Simulation summary

[B3LYP-D4/C-PCM with no outer waters] [Fe(NH2OH)2(H2O)4]2+ in water, octahedral, quintet, ligand bound by 1 O on N and 1 amine N, protonated at O on N and amine N; ligand, in any protonation state: hydroxylamine: bond length from Fe to the ligand's O on N = 2.066 Å, d(Fe–N_amine) = 2.230 Å, shortest iron–water bond length = 2.155 Å, maximum Fe–O(water) bond length = 2.204 Å